Compound; Symmetry; Case; Functional; Lowest Γ-point phonon frequency excluding acoustic modes (imaginary reported as negative) [cm^-1]
MoSi2-type AlCr2; -; -1.6% biaxial strain in the (110) plane; hybrid DFT (HSE06); 246.5
BaLaTe2; R-3m; -1% biaxial strain in the (0001) plane; SevenNet-0 (machine-learned potential); 56.26